crystal, method, d(N–Si) at the transition state for the bond being cleaved [angstrom], magnitude of the TS imaginary frequency with the slab atoms held fixed [cm⁻¹], q_Bader(ads) at the TS [e], ΔZPE‡ (forward) [eV]
SiIN(CH3)2(ads) → N(CH3)2(ads) + SiI(ads) on hexagonal MoSi2(10-11) (Si termination), rev-vdW-DF2, 2.57, 35, -0.73, -0.04